Calculated properties

compound  functional  remark  thermochemical reaction threshold ΔE(0 K) [eV]
gas-phase dissociative ionization e⁻ + SnH3(NHtBu) → SnH3⁺ + NHtBu + 2 e⁻  CCSD(T)//ωB97X-D3(BJ)  not checked against measurements  10.58
gas-phase dissociative ionization e⁻ + VEt3(OH) → VEt3⁺ (rearranged) + OH + 2 e⁻  B2GP-PLYP-D3(BJ)//ωB97X-D3(BJ)  not checked against measurements; spin-contaminated  10.64
the gas-phase dissociative electron attachment e⁻ + CrO2(OH)(OtBu) → CrO(OH)(OtBu) + O⁻  B2GP-PLYP-D3(BJ)//ωB97X-D3(BJ)  not checked against measurements; the double hybrid and the other functionals disagree; spin-contaminated  4.80
the gas-phase dissociative electron attachment e⁻ + LaCp2H → LaCpH⁻ + Cp  PBE0-D3(BJ)//ωB97X-D3(BJ)  not checked against measurements  3.64